Calculated properties

* Mn at the Σ9 (221)[1-10] symmetric tilt grain boundary in fcc Ir, number of solute atoms per unit GB area = 1.13 nm⁻²: DFT-r2SCAN (remark: this method missed its lab check) segregation energy from its most stable site in bulk Ir (negative if bound) (most stable site) -0.15 eV